First-principles data

Cu-Al compound CuAl2 (space group I4/mcm), Ar_{i} diffusion, in the (001) plane, where transport is slowest by r²SCAN+rVV10 + harmonic transition-state theory on rescaled r²SCAN geometries and vibrations (remark: not checked against measurements; the small cell strains the interstitial, raising its energy; the small cell strains the saddle, raising its energy; one saddle of the network is mostly a move of host atoms, with an assumed prefactor; most of the impurity would be trapped at vacancies, so a measured diffusivity would be lower) → log10 of the diffusion coefficient in m²/s at 100 °C -32.9, log10 of the diffusion coefficient in m²/s at 400 °C -21.2, log10 of the diffusion coefficient in m²/s at 800 °C -15.8, apparent activation energy of the diffusion coefficient at 400 °C 1.95 eV, log10 D0 (D0 in m²/s, T = 400 °C) -6.6
initially bare Si0.5Ge0.5(100), with buckled dimers (p(2×2)), after adsorbing 9.8 Br per nm², in-plane supercell area: 1.23 nm2 by r²SCAN+rVV10 (remark: a rebuilt layer, which a real surface needn't reach; one random arrangement of the alloy) → mean Bader charge before modification of surface Si bonded to 1 Br of the added atoms 0.15 e, q_Si from Bader analysis, averaged over surface Si with 1 bonded added Br, after modification 0.73 e, initial average length of the back bonds to germanium and silicon left intact by the modification, for surface silicon that binds 1 of the introduced bromine atoms 2.405 angstrom, mean interatomic distance along the retained back-bonds between surface Si bound to 1 newly introduced Br and its Ge and Si neighbours, following modification 2.383 angstrom
gas-phase dissociative ionization e⁻ + InH(OiPr) → InH⁺ + OiPr + 2 e⁻ by r²SCAN-D4//ωB97X-D3(BJ) (remark: not checked against measurements) → thermochemical threshold at 0 K 9.86 eV
amorphous In-Ga-Zn oxide (In:Ga:Zn = 1:3:2), O atom (bonded to 2 In and 1 Ga; to 3 In and 1 Ga without the defect; 3.88 Å from the defect) at interstitial H (charge -1; as a hydroxyl; nearest metals Zn at 2.4 Å, Zn at 2.5 Å, Ga at 2.5 Å, Zn at 2.8 Å and In at 3.1 Å) by r²SCAN (remark: not checked against measurements; a learned potential made the glass; metals trap two of the electrons, and in HSE06 such forms are almost never as stable as charge +1; includes a lasting rearrangement of the glass; without the cell's charged background, about 0.2 eV higher per unit of positive charge; with the core hole its sign may differ) → O 1s BE shift (initial state only) vs. mean O BE of the defect-free film 0.08 eV, O 1s BE shift (initial state only, same atom, defective minus pristine) -0.12 eV
ZrN (zirconium nitride) (space group Fm-3m), randomly distributed Zr vacancies, 2.9 defects per 100 lattice sites, i.e. 6% of the Zr sublattice by PBEsol → density ρ 7.08 g/cm^3, volume change relative to the perfect crystal with the same number of lattice sites (uncertainty at least 0.5 percentage points) -0.7 %
alpha-N4Si3, Li replacing Si, 6c site, 4-fold coordinated by nitrogen, average site–N distance 1.74 Å by r²SCAN → unpaired electron number in the q = -3 state 0.0
a-SiC:H with 42 at.% H (modeled as Si40C44H60), reaction Si-CH3 + HF → Si-F + CH4 of one molecule with one Si-CH3 bond, for one 1.85 Å bond chosen for a low-energy transition state, attacked Si bonded to 4 C, leaving C bonded to 3 H and 1 Si at 105°, 111° and 116° to that bond by r²SCAN+rVV10 (remark: this method missed its lab check on reaction energies; the glass is a bond-switching model) → energy change on reaction (starting from the free gas and the empty glass, by-product lost to the gas phase, negative if energetically favoured) -1.83 eV
Ti2CN (space group I41/amd), Co migration by the vacancy mechanism, an ordered alloy, on Ti's site, paired with a vacancy of Ti by optB86b-vdW on r²SCAN geometries (remark: not checked against measurements) → impurity–vacancy binding energy (positive if attractive) 0.22 eV
SiOCH, modeled as methylated amorphous SiO2 with 2.8 Si-CH3 and 1.4 OH per nm², reaction C3H9OSi* + H* → C3H10OSi at a full inhibitor layer of (diethylamino)trimethylsilane (bound by SiMe3(NEt2) + H* → SiC3H9* + C4H11N; 0.7 per nm²), 1.45 nm² periodic slab model by optB88-vdW//r²SCAN+rVV10 (remark: r2SCAN+rVV10 missed its lab check on layers' densities and losses; from a constrained structure, not a true saddle; one patch of a glass that a learned potential made; the products lie above the transition state; the saddle may be that of another motion; the slab may have a lower form) → energy barrier 5.32 eV
clean TiN(100), reaction butanal → C4H7O* + H* (by C-H scission, on the surface's metal atoms), 1.16 nm² periodic slab model by RPBE//r²SCAN+rVV10 (remark: not checked against measurements) → ΔEr for forming the adsorbed products from the non-interacting reactants 0.18 eV
C2H4(ads) → 2 CH2(ads) on TaSi2(10-12) with Si termination by r²SCAN+rVV10//rev-vdW-DF2 (remark: not checked against measurements; the surface itself rearranges) → ΔrE for separately adsorbed species -0.21 eV
clean W(110), reaction B2H6 → H* + B2H5* (dissociative adsorption), 1.13 nm² simulation cell by r²SCAN+rVV10 (remark: not checked against measurements; other bonds change too) → energy change on going from the separated reactants to the product -2.39 eV
Si32P4O74 supercell representing PSG with Si/P = 8, reaction P-O + NH3 → P-NH2 + H-O of one molecule with one P-O bond, for one 1.56 Å bond taken as typical, with O (linking 1 P and 1 Si at 143°) displaced from the attacked P (4-fold coordinated by O) by r²SCAN+rVV10 (remark: this method missed its lab check on reaction energies; the glass is a bond-switching model) → reaction Gibbs energy at 25 °C and 1 bar partial pressure of each gas 0.49 eV, reaction Gibbs energy at 400 °C and 1 bar partial pressure of each gas 1.09 eV, reaction Gibbs energy at 900 °C and 1 bar partial pressure of each gas 1.84 eV
bare MgO(100), ligand transfer O* + NbF5 → O-NbF4* + F*, which hands F to a top Mg atom (originally bonded to 5 O), 1.41 nm² cell by HSE06-D3(BJ)//r²SCAN+rVV10 (remark: not checked against measurements; a higher saddle may lie on the way; a lower path may exist; the saddle may be that of another motion) → reaction barrier with respect to the adsorbed reactant 2.70 eV, apparent activation barrier relative to the separated reactants -0.61 eV, backward reaction barrier 0.08 eV
clean InP(110), C atom (in C2H6N; bonded to 3 H and N; one of 2 alike) of the adsorbed product of the step Hf(NMe2)4 → Hf(NMe2)3* + NMe2*, adsorption density 0.68 nm⁻² by r²SCAN on r²SCAN+rVV10 geometries (remark: the product may have lower forms) → ground-state Bader charge of C 0.35 e, net Bader charge of the core-ionized carbon atom, core-hole charge included -0.76 e, Bader electrons gained by the adsorbate upon core-hole creation (overestimates the charge transfer) 0.20, spread of the C 1s initial-state shifts across like atoms (highest minus lowest) 0.09 eV
(31-41) twin in hexagonal close-packed osmium by r²SCAN (remark: not checked against measurements) → W_sep (to plain, relaxed crystal faces) 5.79 J/m2, bulk work of separation W_sep for the same planes as the GB 8.30 J/m2
zinc- and zirconium-codoped wurtzite GaN, with 16.7% and 16.7% of cation sites occupied, respectively, unstressed, disorder represented by a single Ga32Zn8Zr8N48 quasirandom cell by r²SCAN+rVV10 (remark: not checked against measurements) → piezoelectrically stiffened longitudinal sound velocity along the c axis 7.00 km s⁻¹
ZnO (wurtzite), Mg content 4.17% of cation sites, unstressed, disorder represented by a single Zn46Mg2O48 quasirandom cell by r²SCAN+rVV10 → volume per cation 23.41 Å³, ratio of lattice constants c/a 1.609, ⟨u⟩ 0.3799
O3≡Si• dangling bond near the SiO2/Si0.75Ge0.25(001) interface, with the Si0.75Ge0.25 pseudomorphically strained to Si, 3.6 Å into the amorphous SiO2 from interface 2, total charge 0, reaction: Si-H + HCl → Si-Cl + H2 by HSE06 + transition-state theory with a kT/h prefactor (remark: one path at one site in one model; not checked against measurements) → log10 of the forward rate constant (s⁻¹) from the ZPE-corrected barrier at 125 °C -7.1, log10 of the forward rate constant (s⁻¹) from the ZPE-corrected barrier at 400 °C 1.3, log10 kr (s⁻¹, ZPE-corrected, T = 125 °C) -13.0, log10 kr (s⁻¹, ZPE-corrected, T = 400 °C) -2.2
otherwise clean Si(001) 2×1 surface with one substitutional Sn atom dimerised with the first atom, reaction Cl* + H* → HCl(g) (recombinative desorption) at neighbouring atoms of two dimers in one row (Si-Cl and Si-H), 2.36 nm² simulation cell by RPBE//r²SCAN+rVV10 (remark: not checked against measurements) → reaction energy with products at infinite separation 2.12 eV
(2×2)-O/Ru(0001) (0.25 ML, hcp hollow), C atom (bonded to 3 H and C; one of 2 alike) of intact adsorbed tricarbonyl(2,3-dimethylbutadiene)ruthenium, adsorption density 0.99 nm⁻² by r²SCAN ΔSCF on r²SCAN+rVV10 geometries (remark: not checked against measurements; at best metastable, as a reacted form is lower; the hole is probably overscreened in this small cell) → core-level C 1s binding-energy shift (relative to C bonded to 3 H and C in gaseous Ru(dmbd)(CO)3, after adding the adsorbate-free surface's work function) -0.79 eV, final-state (screening) part of the C 1s shift (relative to C bonded to 3 H and C in gaseous Ru(dmbd)(CO)3, after adding the adsorbate-free surface's work function) -1.42 eV
gas-phase reaction SbMe2(NMe2) → SbMe2 + NMe2 by a collision-limit estimate on ωB97M(2)//PBE0-D3(BJ) (remark: not checked against measurements) → upper bound on log10(k∞/s⁻¹) at 200 °C -6.1, upper bound on log10(k∞/s⁻¹) at 300 °C -1.7, upper bound on log10(k∞/s⁻¹) at 400 °C 1.3
an isolated pair of neutral Mg and Y atoms, lowest electronic state found, spin-unrestricted by scalar-relativistic r²SCAN → expectation value of the total spin-squared operator S² at r = 0.5 Å 0.76, expectation value of the total spin-squared operator S² at r = 0.6 Å 0.75, expectation value of the total spin-squared operator S² at r = 0.7 Å 0.75, expectation value of the total spin-squared operator S² at r = 0.8 Å 0.76, expectation value of the total spin-squared operator S² at r = 0.9 Å 0.76, expectation value of the total spin-squared operator S² at r = 1 Å 3.85
electron-induced fragmentation of gas-phase AsN into N⁺, a neutral arsenic atom and 2 outgoing electrons, parent molecule: arsenic mononitride by B2GP-PLYP-D3(BJ)//ωB97X-D3(BJ) (remark: this method's mean absolute error is over its lab check's limit) → thermochemical threshold at 0 K 19.38 eV